When In5PtSc (space group P4/mmm, #123) is calculated with DFT-r2SCAN, the Sc-3d N(EF) per eV per Sc atom is 0.75, the Pt-5d N(EF) per eV per Pt atom is 0.21, the In-5s N(EF) per eV per In atom is 0.095 and the In-5p N(EF) per eV per In atom is 0.23.

We ran DFT-r2SCAN on ordered Ca4As0.5P2.5 (space group I-4, #82) and found that its average Bader volume of Ca is 14.2 Å³, its average Bader volume of As is 38.3 Å³ and its average Bader volume of P is 36.6 Å³.

We ran DFT-r2SCAN on NaNpS2 (space group I4_1/amd, #141) and found that its atomic volume is 24 Å3/atom.

We ran DFT-r2SCAN on Ti3O3N2 (space group Cmc21) and found that its per-atom electron population of the occupied Ti(3d) states is 2.0, its band center ε_3d − E_VBM of occupied Ti states is -3.26 eV, its per-atom electron population of the occupied O(2p) states is 4.9, its band center ε_2p − E_VBM of occupied O states is -3.79 eV, its per-atom electron population of the occupied N(2p) states is 4.1 and its band center ε_2p − E_VBM of occupied N states is -1.73 eV.

We ran DFT-r2SCAN on AuLaSn (space group P6_3mc, #186) and found that its intensity reflection coefficient at 450 nm is 51 %, its intensity reflection coefficient at 550 nm is 52 %, its intensity reflection coefficient at 633 nm is 63 % and its intensity reflection coefficient at 650 nm is 64 %.

We ran r²SCAN+U+rVV10 on Rb3Tl3CoBr8 (space group R-3m) and found that its electron density-of-states effective mass is 6.0 mₑ, its conduction band effective density of states Nc at 300 K is 3.7e+20 cm⁻³, its splitting between the lowest CB and the next like-spin CB is 0.31 eV, its separation between the spin-up and spin-down conduction band minima is 1.05 eV, its effective mass of holes is 1.8 mₑ and its effective hole mass for density of states calculations is 2.5 mₑ.

We ran DFT-r2SCAN on Ti2TaCo (space group P4/mmm) and found that its absorption cross section per unit volume of a small sphere in water from 400 to 700 nm is 12 μm²/μm³ and its absorption cross section per unit volume of a small sphere in water from 700 to 1350 nm is 4.1 μm²/μm³.

When La2Rh5Sb2 (space group P4/mmm, #123) is calculated with DFT-r2SCAN, the average Bader volume of La is 20.5 Å³, the average Bader volume of Rh is 19.8 Å³ and the average Bader volume of Sb is 21.4 Å³.

When As4CoPd (space group P2/m, #10) is calculated with DFT-r2SCAN, the principal EFG component Vzz at the Co site is -1.21 ×10²¹ V/m², the EFG asymmetry (Co) is 0.18, the Co NQCC (absolute value) is 12.3 MHz and the maximum cobalt nuclear quadrupole resonance (NQR) frequency is 2.62 MHz.

When ZrTi2O (space group Cmmm) is calculated with DFT-r2SCAN, the intensity reflection coefficient at 450 nm is 54 %, the intensity reflection coefficient at 550 nm is 56 %, the intensity reflection coefficient at 633 nm is 58 % and the intensity reflection coefficient at 650 nm is 58 %.

We ran r²SCAN+U on F4KV (space group Pna2_1, #33) and found that its heat of formation is -3.2 eV/atom.

We ran r²SCAN+rVV10 on the 155Gd Mössbauer spectrum of GdCrBr6 (space group C2) and found that its δ(Gd) relative to the SmPd3 source is 0.51 mm/s, its Mössbauer quadrupole coupling of gadolinium is 2.46 mm/s, its principal EFG component Vzz at the Gd site is 5.59 ×10²¹ V/m² and its EFG asymmetry (Gd) is 0.34.

When Ga3In8Sn4 (space group P-4m2, #115) is calculated with DFT-r2SCAN, the interband ε2 at 3 eV is 6.3 and the interband ε2 at 5 eV is 1.5.

We ran r²SCAN+rVV10 on Br2Tl (space group Pnna, #52) and found that its energy separation between the two highest valence bands is 0.00 eV.

We ran r²SCAN+rVV10 on CeK2ScSe4 (space group P2/m, #10) and found that its CBM effective mass is 0.85 mₑ.

When LaTa2Ru2 (space group I4/mmm) is calculated with DFT-r2SCAN, the elastic modulus c11 is 214 GPa, the elastic modulus c12 is 140 GPa, the elastic modulus c13 is 111 GPa, the elastic modulus c33 is 165 GPa, the elastic modulus c44 is 23.0 GPa and the elastic modulus c66 is 61.4 GPa.

When MnO6SbZn2 (space group P2_1/m, #11) is calculated with r²SCAN+U, the Sb NQCC (absolute value) is 228 MHz and the maximum antimony nuclear quadrupole resonance (NQR) frequency is 62.5 MHz.

We ran r²SCAN+rVV10 shifted to the HSE06 gap on C22H17P (space group P2_1, #4) and found that its RI (long-wavelength limit) is 2.00, its electronic contribution to the dielectric constant is 4.00, its refractive index at 589 nm is 2.22, its long-wavelength Δn is 0.431, its optical anisotropy Δn (589 nm) is 0.812 and its threshold energy for direct absorption of 1 per micrometer is 2.61 eV.

We ran DFT-r2SCAN on PtSbTa6 (space group Pm-3, #200) and found that its DOS at the Fermi level (SOC included) is 1.44 per eV per atom.

When CGeTaTi (space group P-6m2, #187) is calculated with DFT-r2SCAN, the absorption cross section per unit volume of a small sphere in water from 400 to 700 nm is 15 μm²/μm³ and the absorption cross section per unit volume of a small sphere in water from 700 to 1350 nm is 5.7 μm²/μm³.

We ran DFT-r2SCAN on Al9Co2Mg (space group P6/mmm, #191) and found that its principal EFG component Vzz at the Mg site is -0.13 ×10²¹ V/m², its EFG asymmetry (Mg) is 0.00, its Mg NQCC (absolute value) is 0.621 MHz, its maximum magnesium nuclear quadrupole resonance (NQR) frequency is 0.186 MHz, its principal EFG component Vzz at the Co site is 0.62 ×10²¹ V/m² and its EFG asymmetry (Co) is 0.00.

When Ag3Ga (space group P-6m2) is calculated with DFT-r2SCAN, the atomic volume is 17 Å3/atom.

When Ba2PdAu6Si (space group R-3m) is calculated with DFT-r2SCAN, the interband ε2 at 3 eV is 8.4 and the interband ε2 at 5 eV is 5.5.

When Br8Fe2Tc (space group C2/m, #12) is calculated with r²SCAN+U+rVV10, the per-atom electron population of the occupied Fe(3d) states is 6.2, the band center ε_3d − E_VBM of occupied Fe states is -3.77 eV, the per-atom electron population of the occupied Tc(4d) states is 5.3, the band center ε_4d − E_VBM of occupied Tc states is -3.12 eV, the per-atom electron population of the occupied Br(4p) states is 5.4 and the band center ε_4p − E_VBM of occupied Br states is -2.21 eV.